1. CoGeIrSi(100) surface [P21, no. 4], 4.6 Å thick: DFT-PBEsol (remark: doubtful: it includes the strain energy of another functional's geometry) surface formation energy 1.75 J/m2
2. Au4Ti(110) surface [I4/m, no. 87], 9.1 Å thick: WC (remark: doubtful: it includes the strain energy of another functional's geometry) surface formation energy 1.49 J/m2
3. LiFeAs [P4/nmm], (100) surface, 3.8 Å film: vdW-DF-C09 (remark: doubtful: it includes the strain energy of another functional's geometry) surface formation energy 1.42 J/m2
4. BaHf2O6Sr(100) surface [I-42m, no. 121], 5.9 Å thick: DFT-PBE surface formation energy 0.96 J/m2
5. B4Nb2ScV(010) surface [Amm2, no. 38], 8.3 Å thick: RPBE (remark: doubtful: it includes the strain energy of another functional's geometry) surface formation energy 3.11 J/m2
6. fcc Ti(110) surface, 17.2 Å thick: PET-OMat-S (machine-learned potential) surface formation energy 1.77 J/m2; vs experiment: Ti (phase not stated): mean surface energy = 1.7 J/m² (high temperature, printed temperature unit doubtful)
7. KSScTe(11-20) surface [R3m, no. 160], 8.1 Å thick: DFT-PBE surface formation energy 0.34 J/m2
8. HgSeTeZn(11-20) surface [R3m, no. 160], 6.6 Å thick: PET-OMAD-S (machine-learned potential) surface formation energy 0.17 J/m2